First-principles data

Calculations on a C atom (bonded to 3 H and C, and to Hf of the surface) of intact adsorbed AlMe2(OiPr) on fluorinated monoclinic HfO2(-111), with 18.3 F per nm² (coverage 0.76 per nm²) with r2SCAN on r2SCAN+rVV10 geometries (remark: the surface is metastable, as it has a lower form; a bond of the surface opens) yield a ground-state q_Bader(C) of -0.12 e, a Bader charge of C with the core hole (hole charge included) of -1.16 e and a ΔN_Bader of the adsorbate (core-hole state minus ground state, overestimates charge transfer) of 0.10.
With r2SCAN on r2SCAN+rVV10 geometries, we obtain for a C atom (in C8H17N2Ni; bonded to H, N and 2 C; C-N 1.47 Å, C-C 1.52 to 1.53 Å) of the adsorbed product of the step O-H* + Ni(iPr-amd)2 → O-Ni(iPr-amd)* + HiPr-amd (iPr-amd = N,N'-diisopropylacetamidinato) on hydroxylated α-cristobalite SiO₂(101) (single silanols, 4.9 OH/nm²) (coverage 0.61 per nm²) (remark: the product may have lower forms) a ground-state q_Bader(C) of 0.41 e, a Bader charge of C with the core hole (hole charge included) of -0.72 e and a ΔN_Bader of the adsorbate (core-hole state minus ground state, overestimates charge transfer) of 0.11.